Calculated properties

an orthorhombic (Pca2_1) Hf0.5Zr0.5O2(001) ferroelectric capacitor with Mo(110) electrodes at zero bias (8 cation planes thick, ordered alloy, bcc Mo strained to fit the film, abrupt single-domain model, polarization counted from cubic fluorite, with W in place of the metal of the electrode's first plane at its top interface, at the top electrode) was studied in LDA on r²SCAN+rVV10 geometries (remark: the same calculation in r2SCAN+rVV10 missed its lab check; includes any change in the interface's bonding), where its change in the interfacial barrier EC − EF on ferroelectric switching (P away from minus toward the electrode) equals -0.45 eV.
Within DD-r²SCAN, F on C's site next to Si on C's site in 4H-SiC [P63mc] (in its lowest form at each charge) (remark: not checked against measurements) is found to have a relaxation volume in charge state 0 of 20.5 Å^3, a dE_f/dε for biaxial strain in the (001) plane, tension positive, q = 0 of -316 meV/%, a strain derivative of the defect formation energy for uniaxial stress along [100] (tensile strain positive), charge state 0, minimum over defect orientations of -209 meV/% and a dE_f/dε for uniaxial stress ∥ [100] (ε > 0 in tension, q = 0, max. over orientations) of 14 meV/%.